Calculated properties

Within r2SCAN-D4/SMD//B3LYP-D4, the aqueous oxidation of the Ge-Si bond of GeH2(OH)-SiH3 (a cluster model of SiGe) by ClO⁻ (3 further explicit waters, etchant at 1 mol/L, multistep oxidation) (remark: this method missed its lab check; no saddle was found, so a constrained structure stands in for it) is found to have a relative Gibbs energy of TS1 (Ge-O formation, 25 °C, separated reactants taken as zero) of 35.5 kJ/mol.

Within r2SCAN (VASP), Sb on C's site at the intrinsic stacking fault on (111) in C in Fd-3m (charge 0, with its carrier, as in a heavily doped crystal) (remark: not checked against measurements) is found to have a segregation energy at the site closest to the fault plane (negative = bound) of -0.615 eV.

Zr-doped layered hexagonal AlN with charge-compensating cation vacancies (Zr on 6.25%, vacancies on 2.08% of cation sites), layers held flat (clamped to the wurtzite phase's (0001) plane at -3% biaxial strain, one quasi-random Al44Zr3N48 cell) was studied in GGA-PBEsol (remark: not checked against measurements), where its film energy relative to the wurtzite-type film equals 510.5 meV per formula unit.

Within r2SCAN on r2SCAN+rVV10 geometries, a surface N atom (bonded to 2 H and Si, and to Hf of the adsorbate; donating an H bond to N; 0.1 Å below the adsorbate-free surface's top heavy atom; one of 3 alike) beside the adsorbed product of the step Hf-N-H* + Si2Cl6 → Hf-N-Si(SiCl3)Cl2* + HCl (earlier: HfCl4 binds at N-H and loses Cl as HCl, then NH3 replaces the grafted group's Cl with NH2, releasing HCl (three times); SiCl3 = trichlorosilyl) on β-Si₃N₄(0001) surface with 6.0 NH₂ and 6.0 NH groups per nm² (coverage 0.67 per nm²) (remark: the product may have lower forms) is found to have a ground-state partial charge on N from Bader analysis of -1.63 e, a Bader charge on core-ionised N, counting the hole's positive charge of -1.46 e and a range of initial-state N 1s core-level shifts among like atoms (max − min) of 0.37 eV.

Within RPBE on rescaled r2SCAN geometries, a free-standing (101̄0) slab, 1.19 nm thick, of Re in P6₃/mmc (10 atomic layers, both faces Re-terminated and cut 0.80 Å above the next layer, 300 K, current along [0001]) (remark: not checked against measurements) is found to have a Sharvin conductance per unit width of 16.0 G₀/nm, an area-specific ballistic conductance G_bal/A of 1.03 ×10¹⁵ S/m², a specific ballistic conductance (G/A) divided by its bulk value of 0.689 and a fraction of bulk conductivity at the same constant scattering time of 0.442.

Within B3LYP-D4/C-PCM with 12 explicit outer waters, [NbO(C₁₀H₁₃N₂O₈)(H₂O)] dissolved in water (pentagonal bipyramidal, singlet, ligand bound by 2 amine N and 3 carboxyl O, protonated at carboxyl O; ligand, in any protonation state: ethylenediaminetetraacetate) is found to have a Nb–O(ligand carboxyl) bond distance (mean) of 2.096 Å, an average Nb–N(amine) bond length of 2.398 Å, a mean Nb–oxo bond distance of 1.754 Å, an average niobium–water bond length of 2.087 Å, a hydrogen-bond number N_HB (donor: solute, acceptor: outer waters) of 2 and a number of hydrogen bonds accepted from outer-sphere water molecules of 6.

the gas-phase reaction of SnCl₄ with CH₃C(O)OH to form Sn(CH₃C(O)O)Cl₃ by proton transfer and HCl elimination was studied in transition-state theory with Eckart tunneling on ωB97M-V//ωB97X-D3(BJ) (remark: this method missed its lab check on rates), where its log10 of the reaction efficiency k/k_coll at 100 °C in the high-pressure limit equals -10.6, its log10 of the reaction efficiency k/k_coll at 200 °C in the high-pressure limit equals -9.5, its log10 of the reaction efficiency k/k_coll at 300 °C in the high-pressure limit equals -8.7 and its log10 of the reaction efficiency k/k_coll at 400 °C in the high-pressure limit equals -8.1.

Within HSE, Pd replacing Mg (Pd_Mg) in MgO in Fm3̄m (neutral, 2 unpaired electrons) is found to have a Pd–O distance to the 6 nearest O neighbors of 2.19 Å and a radial force constant k_r between Pd and each of its 6 nearest O neighbours of 5.5 eV/Å².

Within LDA on r2SCAN+rVV10 geometries, free-standing wz-ZnO(0001) (bulk space group P6_3mc, thickness of 6 cation layers) (bare) (remark: not checked against measurements; the relaxation didn't fully converge; unsure, as the film's gap is nearly or fully closed in r2SCAN+rVV10; includes the effect of the field from its faces' net charge; it may have no barrier to the lower form; only metastable) is found to have a slab energy in excess of the bulk crystal divided by the total area of both surfaces of 1.663 J/m² and an energy difference ΔE relative to the bulk P63mc wurtzite polymorph of 312.7 meV per cation.

*H₂O → *OH + *H on PF₃*-precovered Mo(110), 3.6 PF₃* nm⁻² (1.12 nm² cell) was studied in harmonic transition-state theory on optB88-vdW//rev-vdW-DF2 (remark: the same calculation in rev-vdW-DF2 missed its lab check on clean surfaces' barriers), where its log10 k_f(200 °C) in s⁻¹ equals 9.8, its log10 k_f(300 °C) in s⁻¹ equals 10.4, its log10 k_f(400 °C) in s⁻¹ equals 10.9 and its log10 of the reverse rate coefficient in s⁻¹ per surface site at 300 °C, for unit coverages of the reacting species equals -1.1.

Within optB88-vdW//rev-vdW-DF2, HCOOH* dissociating to COOH* + H* on Ru(101̄5) at 1.2 chd/nm² (1.69 nm² cell, chd: 1,3-cyclohexadiene) (remark: the same calculation in rev-vdW-DF2 missed its lab check on clean surfaces' barriers; the saddle is mainly another motion than the bond's breaking) is found to have a forward barrier E_a,fwd, referenced to the adsorbed reactant of 0.17 eV and an activation barrier for the back reaction starting from separately adsorbed products of 0.76 eV.

Within HSE, W on Ga's site in InGaZnO4 in P2/m (Ga and Zn ordered in rows, charge +1, spin 1, about Cs symmetry, nucleus: Ga with 4 O at 1.88 to 1.90 Å, 3.19 Å from the atom with the most spin) (remark: the isotropic part lacks core polarization) is found to have a smallest-magnitude principal value of the ⁶⁹Ga hyperfine tensor of 115 MHz, an intermediate-magnitude principal value of the ⁶⁹Ga hyperfine tensor of 115 MHz and a largest-magnitude principal value of the ⁶⁹Ga hyperfine tensor of 121 MHz.

Within ωB97X-D3(BJ), gaseous YCl2(NHtBu) (name: (tert-butylamido)dichloroyttrium) is found to have a Hirshfeld partial charge on yttrium of 0.82 e, a minimum Hirshfeld charge on a single Cl atom of -0.33 e, a most positive Hirshfeld charge on a single Cl atom of -0.32 e and a q_Hirshfeld(NHC(CH3)3) of -0.17 e.

Within ωB97M-V/C-PCM//B3LYP-D4, the aqueous cleavage of the Si-O bond of SiF3-OGa(OH)2(H2O) (a cluster model of a silicate of Ga) by water (3 further explicit waters, in pure water, associative path) (remark: this method missed its lab check; includes the metal's uptake of water; the metal may hold too few waters; forms with a further bridge, which can be much lower, were left out) is found to have a free energy of the product complex with respect to the isolated reactants at 25 °C of 4.0 kJ/mol.

Within PBEsol ΔSCF on r2SCAN+rVV10 geometries, a surface Pt atom (bonded to H and 9 Pt, and to B of the adsorbate; 0.1 Å above the adsorbate-free surface's top heavy atom; one of 2 alike) beside reacted B2H6 (split into B2H3 (on Pt) and 3 × H (on Pt)) on bare Pt(111) (coverage 0.94 per nm²) (remark: its lab check passed, but had no case like this; other products may be lower) is found to have a Pt 4f7/2 binding energy (referenced to the Fermi level, calibrated to one measured line) of 71.47 eV and a Pt 4f7/2 binding energy shift relative to the substrate peak of 0.41 eV.

The reaction YCl2* + F* + SiCl4(g) → YCl3* + SiFCl3(g) at the added Y atom (originally bonded to 6 F) on YF₃(010) plus one YF₃ unit (1.66 nm² cell) was studied in RPBE//r2SCAN+rVV10 (remark: not checked against measurements; a state may be metastable), where its reaction energy of the ligand's uptake equals 0.04 eV.

Within rev-vdW-DF2//r2SCAN+rVV10, the etch step (*Si)(*SiH)2SiH + NF2(g) → (*Si)(*SiH)2Si• + NHF2(g) (NF2• taking H) on H-Si(110) surface with each top Si atom singly terminated (1.25 nm² cell) (remark: r2SCAN+rVV10 missed its lab check on barriers; semilocal DFT tends to lower or remove radicals' barriers) is found to have an activation energy from the adsorbed state of 0.25 eV, a relative TS energy (separated reactants = 0) of 0.14 eV, a backward activation energy E_a,b (adsorbed products as reference) of 0.25 eV and an overall activation energy (maximum energy rise from any state to any later state, desorption included) of 0.25 eV.

Randomly placed Si vacancies in RhSi in Pnma (12.0 per 100 lattice sites, or 24% of the Si sites) was studied in GGA-PBEsol (remark: the lattice partly rebuilt itself on relaxing; a cell changed shape, which a film might not allow; not fully relaxed), where its d_min(Si–Si) equals 2.41 Å, its d_min(Si–Rh) equals 2.25 Å and its d_min(Rh–Rh) equals 2.53 Å.

a supported Zn_5 cluster on W(110) with a half-monolayer (2×1) adlayer of O in 3-fold hollows (lowest form found, unreacted with the surface) was studied in RPBE (remark: the same calculation in r2SCAN+rVV10 missed its lab check; a larger cell may hold a lower, longer shape; the flat form isn't level), where its energy released per atom when isolated adatoms aggregate into the cluster (positive if exothermic) equals 0.15 eV, its E_(N−1) + E_1 − E_N (adsorbed clusters and isolated adatom) equals 0.23 eV, its E_form per atom (vs. bulk metal) equals 0.22 eV, its average energy per atom needed to remove all atoms of the cluster from the surface to vacuum as free atoms equals 0.52 eV and its reaction energy for dissociation into adsorbed fragments of 3 and 2 atoms equals 0.03 eV.

Within r2SCAN on HSE06 geometries, Rh replacing Zr (Rh_Zr) in monoclinic ZrO₂ in P2₁/c (charge -2, spin 1/2, about C1 symmetry, nucleus: Zr with 7 O at 1.98 to 2.27 Å, 3.26 Å from the atom with the most spin) (remark: this charge is never the stable one) is found to have a net unpaired spin inside the atomic Voronoi polyhedron of 0.003 electrons.

Within r2SCAN+rVV10, the reaction H2O(g) + Cl* → OH* + HCl(g) (exchange with a surface group; the molecule's H atom bonds to the surface group's Cl atom, and the rest of the molecule stays on the surface) at a surface Ga atom on (112̄0) face of GaN, otherwise bare (a neighbouring N bears H, 1.14 nm² cell) is found to have a change in outward dipole moment per cell from the pre-reaction to the post-reaction surface (any gaseous product removed) of 0.13 e Å.

Sn on Ti's site in TiB2 in P6/mmm was studied in r²SCAN (remark: not checked against measurements; may not be converged with the cell's size), where its solution energy of Sn relative to bulk Sn and bulk Ti equals 7.83 eV.

The mean spectrum of 8 random O atoms in amorphous GaZnO_x (Ga/Zn = 5/1) (defect-free, quenched sample 5, 1 eV broadening, energy scale calibrated to ZnO's measured peak) was studied in r2SCAN with half a core hole (remark: such values missed their lab check; a learned potential made the glass), where its O K-edge absorption onset at a cross section of 0.25 Mb equals 532.77 eV, its absorption-weighted mean photon energy ⟨E⟩ at the O K edge from 528 to 548 eV equals 539.28 eV and its energy position E_max of the only O K-edge XAS maximum equals 536.9 eV.

An N atom (bonded to 2 C and Hf; one of 2 alike) of intact adsorbed Hf(NMe2)4 on (0001)-oriented AlN with three-quarters of a monolayer of fluorine atoms, referenced to the topmost aluminum layer (coverage 1.00 per nm²) was studied in HSE06 ΔSCF on r2SCAN+rVV10 geometries (remark: not checked against measurements; the slab has an unscreened polarization field; partly dissociated, with a bond stretched by over 18%; a bond of the surface opens), where its N 1s core-electron binding energy shift (ΔCEBE) relative to N coordinated by 2 C and one Hf in the free TDMAH molecule equals 0.51 eV.

single-atom N adsorbate on the Rh(100) facet was studied in rev-vdW-DF2 (remark: this method missed its lab check), where its formation energy ΔE_f with respect to gaseous NH₃ and H₂ equals 0.26 eV.

An O atom (bonded to 2 In and 1 Ga; 2.69 Å from the defect) at interstitial H (charge -1; as a hydroxyl; nearest metals Ga at 2.5 Å, In at 2.7 Å, Ga at 3.1 Å, In at 3.2 Å and Ga at 3.2 Å) in amorphous In-Ga oxide (In:Ga = 1:2) was studied in LAK on r2SCAN geometries (remark: such values missed their lab check; a learned potential made the glass; the structure isn't a minimum in HSE06; metals trap two of the electrons, and in HSE06 such forms are almost never as stable as charge +1; includes a lasting rearrangement of the glass), where its ¹⁷O C_Q equals 5.44 MHz.

single-atom Zr on monolayer h-BN was studied in rev-vdW-DF2 (remark: the same calculation in r2SCAN+rVV10 missed its lab check on metal adatoms; a closer site of lower spin may have been missed), where its adsorption energy relative to the free atom (negative = bound) equals -1.110 eV.

gaseous SiF(OH)3 (name: fluorotrihydroxysilane) was studied in binary-encounter-Bethe (BEB) theory on G0W0 levels//ωB97X-D3(BJ) (remark: not checked against measurements), where its total electron ionization cross section at 15 eV equals 0.345 Å², its total electron ionization cross section at 20 eV equals 1.88 Å², its total electron ionization cross section at 30 eV equals 4.79 Å², its total electron ionization cross section at 50 eV equals 7.79 Å², its total electron ionization cross section at 70 eV equals 8.90 Å² and its total electron ionization cross section at 100 eV equals 9.24 Å².

Within HSE, a P interstitial defect (Pᵢ) in MgZnO₂ in Pmc2₁ (an ordered alloy) (remark: a lower state may be missing; a charge may not be stable; the host's gap may be too narrow; this method missed its lab check) is found to have a (-/0) thermodynamic transition level above the valence band edge of 3.80 eV and a (-/0) thermodynamic transition level below the conduction band edge of 0.07 eV.

Within TASK, an O vacancy with added 2 H near the interface of HfO2 on Si(001) (2.7 Å into the amorphous HfO2 from interface 1, the upper (001) face of Si against HfO2) (remark: one site in one model; shallow levels aren't counted) is found to have a stable charge state q for E_F = E_V (Si) of 2 e and a stable charge state with the Fermi level at the conduction band minimum of Si of 0.00 e.

Within RPBE on rescaled r2SCAN geometries, a free-standing 1.81 nm thick (112) film of NbAs in I41md (16 atomic layers, unlike faces with the top one Nb-terminated) (remark: this method missed its lab check on elements' work functions) is found to have a work function Φ averaged over both faces of 3.96 eV.

Within PW6B95-D3(BJ)//ωB97X-D3(BJ), a ligand-transfer intermediate in the gas-phase reaction NbI₅ + BCl₃ → NbClI₄ + BCl₂I (singlet, with both the old and the new bonds) (remark: not checked against measurements) is found to have a ΔH(298 K) relative to separated reactants of 1.2 kJ/mol.